- surface-bound SiFI₃ on PtSi (011) in the b < a < c axis setting, Si-terminated: rev-vdW-DF2 (remark: a pose with a barely broken bond is lower; some starts fell apart, so it may be short-lived) intra-adsorbate F–Si bond length 1.60 Å, d_max(Si-I) within the adsorbate 2.45 Å
- SiH₂F₂(ads) on NiSi₂(111) with Si termination: rev-vdW-DF2 intra-adsorbate F–Si bond length 1.60 Å, intra-adsorbate Si–H bond length 1.48 Å